{"formula": "bare, unpassivated (001) surface of the monoclinic polymorph of HfO2", "case": "surface Hf atom (bonded to 5 O, and to F of the adsorbate; 0.9 Å below the adsorbate-free surface's top heavy atom; one of 2 alike) beside reacted F2 (split into 2 × F (on Hf)), at a coverage of 0.95/nm²", "xc": "HSE06 ΔSCF on r2SCAN+rVV10 geometries", "remark": "its lab check passed, but had no case like this; the surface is metastable, as it has a lower form; other products may be lower; less sure for a transition metal in a compound", "XPS chemical shift of Hf 4f7/2 from the substrate component [eV]": 0.40}
{"formula": "cubic SiC (3C, F-43m) with 3.12% of the silicon atoms replaced by beryllium (1.5×10²¹ cm⁻³)", "case": "neutral dopants in a periodic supercell, lattice constants fixed at the undoped r2SCAN values, 3m site symmetry, without SOC", "xc": "LAK on r2SCAN geometries", "remark": "the same calculation in HSE06 missed its lab check; another form is close in energy, and other methods may prefer it", "rigid-band optical mass of the undoped host at the same hole density [m_e]": 0.710, "ħω_p (unscreened, undoped host in the RBA, equal hole density) [eV]": 1.71}
{"formula": "gaseous AsCl2(hmds)⁺", "case": "doublet, cation of: (bis(trimethylsilyl)amino)dichloroarsine", "xc": "ωB97X-D3(BJ)", "ZPE correction [eV]": 6.359}
{"formula": "ordered In0.5Al0.5P", "sg": "P-4m2, No. 115", "case": "B_i", "xc": "DFT-r2SCAN", "Bader charge of the B atom in charge state +3 [e]": 0.39, "Bader charge of the B atom in charge state +1 [e]": 0.16, "Bader charge of the B atom in charge state 0 [e]": 0.25, "Bader charge of the B atom in charge state -1 [e]": 0.04, "Bader charge of the B atom in charge state -2 [e]": -0.73}
{"formula": "bare Ge(100), with buckled dimers (p(2×2))", "case": "reaction ZnEt* → Zn* + Et* (further dissociation; following ZnEt2 → ZnEt* + Et*; the grafted Zn is bonded to one Ge of the surface), surface cell area 1.28 nm²", "xc": "rev-vdW-DF2//r2SCAN+rVV10", "remark": "not checked against measurements", "E_rxn [eV]": -0.43}
{"formula": "gaseous HCl", "case": "name: hydrogen chloride", "xc": "binary-encounter-Bethe (BEB) theory on G0W0 levels//ωB97X-D3(BJ)", "remark": "not checked against measurements", "electron kinetic energy at the ionisation cross-section peak (E_peak) [eV]": 70}
{"formula": "the third transition state in the aqueous cleavage of the Si-N bond of Si(NHSiH3)2(NH2)-NHSiH3 (a cluster model of silicon nitride) by HO2⁻ (keeping its O-O bond)", "case": "3 further explicit waters, etchant at 1 mol/L, associative path; at this point: Si-N breaks", "xc": "ωB97M-V/SMD//B3LYP-D4", "Wiberg index of the scissile Si–N bond to the leaving group": 0.23, "intrinsic atomic orbital (IAO) charge on the Si center [e]": 1.71, "intrinsic atomic orbital (IAO) charge of the departing nitrogen [e]": -0.99}
{"formula": "aqueous [Ge(C6H5O3)(OH)3(H2O)]", "case": "distorted octahedral, singlet, ligand bound by 1 carbonyl O and 1 phenolic O; ligand, in any protonation state: maltolate", "xc": "ωB97M-V/SMD//B3LYP-D4 with no outer waters", "net atomic charge of germanium from intrinsic atomic orbitals [e]": 1.68, "intrinsic atomic orbital charge on the maltolate ligand [e]": -0.28, "average IAO charge per hydroxide ligand [e]": -0.51, "IAO fragment charge of coordinated H2O [e]": 0.11, "IAO charge on the most positive H [e]": 0.422}
{"formula": "adsorbed I atom on the Si-terminated Mo3Si(110) surface precovered with 17.7 Mo atoms/nm²", "case": "1.35 nm² surface supercell", "xc": "optB88-vdW//rev-vdW-DF2", "remark": "the same calculation in rev-vdW-DF2 missed its lab check on clean surfaces", "adsorption energy (negative values indicate binding) [eV]": -4.34, "coverage-induced change in adsorption energy from the clean surface (positive if weaker) [eV]": -1.80}
{"formula": "HfZrO4", "sg": "Pc", "case": "F on O's site next to Ti on Hf's site, polar orthorhombic phase, Hf and Zr in alternate (001) planes, charge 0, spin 1/2, on the O site with 2 Hf and 1 Zr at a mean 2.11 Å, about C1 symmetry, nucleus: Zr with 7 O at 2.04 to 2.25 Å, 3.35 Å from the atom with the most spin", "xc": "PBEsol on HSE06 geometries", "atomic spin population (Voronoi partitioning) [electrons]": 0.013}
{"formula": "ZrO2:(Mg,Mo) in the polar Pca2₁ phase, on 6.25% and 6.25% of cation sites respectively", "case": "unstressed, disorder represented by a single Zr28Mg2Mo2O64 quasirandom cell", "xc": "r2SCAN+rVV10", "mean BEC of Mg [e]": 2.38, "mean BEC of Zr [e]": 5.40, "mean BEC of Mo [e]": 6.35, "mean BEC of O [e]": -2.63}
{"formula": "amorphous indium-zinc oxide (2:1 In:Zn)", "case": "In atom (bonded to 5 O; 3.17 Å from the defect) at an O vacancy holding two H (charge 0; as two H on metals; the missing O was bonded to 3 In and 1 Zn; nearest metals In at 2.0 Å, In at 2.1 Å, In at 2.4 Å, Zn at 2.7 Å and In at 3.3 Å)", "xc": "DFT-r2SCAN", "remark": "such values missed their lab check, which had only other elements; a learned potential made the glass", "¹¹⁵In quadrupolar coupling constant C_Q [MHz]": 179, "quadrupolar asymmetry parameter ηQ": 0.33}
{"formula": "dissociation of adsorbed CHCHCHC into adsorbed CCHCHC and H on the Al/Ru-terminated RuAl(110) surface", "xc": "RPBE//rev-vdW-DF2", "remark": "not checked against measurements", "ΔE_rxn (species adsorbed separately) [eV]": -0.35}
{"formula": "alpha-quartz SiO2", "case": "Ga_Si–Na_i, charge +1, spin 1/2, about C1 symmetry, nucleus: O with 2 Si at 1.60 to 1.63 Å, 2.54 Å from the atom with the most spin", "xc": "DFT-HSE06", "remark": "HSE06, which gave the structure, may spread the hole too far", "l = 1 component of the spin population in the atom's PAW sphere [electrons]": 0.061}
{"formula": "alpha-Al2O3", "sg": "R-3c", "case": "Te on O's site, in its lowest form at each charge", "xc": "DFT-HSE06", "remark": "not checked against measurements", "relaxation volume ΔV_rel of the 0 charge state [Å³]": 28.1, "slope of the defect formation energy versus biaxial strain in the (001) plane (tensile positive) for charge state 0 [meV/%]": -721, "dE_f/dε for uniaxial stress ∥ [100] (ε > 0 in tension, q = 0, min. over orientations) [meV/%]": -274, "strain sensitivity of the defect formation energy under [100] uniaxial tensile stress, signed maximum over orientations (q = 0) [meV/%]": -242}
{"formula": "β-Ga2O3", "sg": "C2/m, No. 12", "case": "C_O–Hf_Ga, q = -1, sites: Ga (6 O at 1.94–2.08 Å) and O (4 Ga at 1.87–2.08 Å)", "xc": "DFT-r2SCAN", "q_Bader(Ga) for one atom 2.6 Å from the defect center [e]": 1.68, "⟨q_Bader⟩ over 3 O atoms at 3.1 Å from the defect centre [e]": -1.31, "⟨q_Bader⟩ over 2 O atoms at 3.2 Å from the defect centre [e]": -1.32, "⟨q_Bader⟩ over 2 O atoms at 3.8 Å from the defect centre [e]": -1.31, "q_Bader(O) for one atom 4.0 Å from the defect center [e]": -1.31}